Computed values

r2SCAN gives Rh4TaHf5 (P4/mmm) an atomic volume of 18 A^3/atom.
r2SCAN predicts that ordered Ta0.75Nb0.25Mn2 (P3m1) has an atomic volume of 14 A^3/atom.
r2SCAN predicts that MnZnCu2S4 (I-42m) has an atomic volume of 19 A^3/atom.
r2SCAN+rVV10 predicts that NdOI (P4/nmm) has an atomic volume of 25 A^3/atom.
r2SCAN gives Rh5MnTi2 (Pbam) an atomic volume of 14 A^3/atom.
r2SCAN+rVV10 gives PuCe2K2Se6 (C2/m) an atomic volume of 33 A^3/atom.
r2SCAN gives Al2PdLa (Cmcm) an atomic volume of 22 A^3/atom.
r2SCAN gives ZnIrY (Cmcm) an atomic volume of 19 A^3/atom.